Simulation summary

According to PBEsol, VWCN in Pmm2 has an electronic DOS in a window of about ±0.2 eV centered on the Fermi energy of 0.131 states/eV per atom.
At the GFN1-xTB (tight binding) level, Al4P3As in Amm2 shows a bulk modulus K of 70 GPa.
At the rVV10 level, a two-dimensional crystal of Bi2S3 shows an E_vac − E_VBM of 6.6 eV.
According to Stillinger-Weber (force field), CdHg3Se4 in P-43m (-1.5% biaxial strain in the (001) plane) has a lowest optical-branch frequency at the BZ center (negative for an imaginary mode) of 65.90 1/cm.
According to MS2, GaAlN2 in P3m1 (-1% biaxial strain in the (0001) plane) has a calculated E_gap of 2.7 eV.
At the PBEsol level, TiNb2N3 in P4/mmm (on the lattice of HfNb2N3) shows an electronic DOS in a window of about ±0.4 eV centered on the Fermi energy of 0.505 states/eV per atom.
According to PBEsol, Mn3PtN in R-3m (at 4 GPa) has a lattice parameter along the a axis of 5.299 Å, a unit cell dimension c of 6.541 Å, a crystal density of 11.71 g/cm³, a mean NN distance of 2.033 Å, a minimum distance from N to its nearest neighbors of 1.878 Å and a distance from N to its farthest first-shell neighbor of 1.878 Å.
According to MACE-MPA-0+D3(BJ) (machine-learned potential), Al2TeO6 in P42/mnm has an atomic volume of 10 Å³/atom.
According to r²SCAN, LaY in P3m1 has a lattice parameter along the a axis of 3.698 Å, a unit cell dimension c of 11.88 Å, a crystal density of 5.379 g/cm³, a mean NN distance of 3.616 Å, a minimum distance from Y to its nearest neighbors of 3.563 Å and a distance from Y to its farthest first-shell neighbor of 3.699 Å.
At the PET-OMAD-S (machine-learned potential) level, double perovskite MgPb2TeO6 in Fm-3m (+1.5% biaxial strain in the (001) plane) shows a lowest optical-branch frequency at the BZ center (negative for an imaginary mode) of -147.8 1/cm.
At the SevenNet-0 (machine-learned potential) level, Sc2InGaO6 in P-6m2 (remark: without LO-TO splitting) shows a highest phonon wavenumber at q = 0 (without LO–TO splitting) of 678 1/cm.
At the PBEsol level, SrC2N2Te2 in C2/c shows a calculated E_gap of 2.2 eV.
According to HSE06@PBE, Bi2Ga2Al2Se9 in Pbam has a calculated E_gap of 1.3 eV.
According to PET-OMat-S (machine-learned potential), Ti2CuAl in Cmmm (+3.6% uniaxial strain along [100], other dimensions held) has a total energy per atom referenced to zero strain of 7.614 meV atom⁻¹ and a uniaxial normal stress (compression negative) of 4.250 GPa.
When MgBr2 (P-3m1) is measured, the band gap is 8.2 eV. At the GW (G0W0@PBE) level, CdI2-type MgBr2 in P-3m1 shows a calculated E_gap of 6.6 eV.
At the r²SCAN level, Cu3VSe2S2 in Cmm2 (-2.4% biaxial strain in the (010) plane) shows a lattice parameter along the a axis of 7.435 Å, a lattice parameter b of 8.029 Å, a unit cell dimension c of 5.344 Å, a crystal density of 4.826 g/cm³, a mean NN distance of 2.259 Å and a minimum distance from Se to its nearest neighbors of 2.342 Å.